Formula & System & Method & Remark & Energy per atom relative to the bulk metal [eV] & Binding energy per atom against free atoms (positive if bound) [eV] \\
\hline
Au6 on S-deficient monolayer MoS2 (freestanding, one S vacancy per 16 top S sites) & most stable configuration found, no reaction with the surface & rev-vdW-DF2 & the same calculation in r2SCAN+rVV10 missed its lab check & 0.92 & 2.45 \\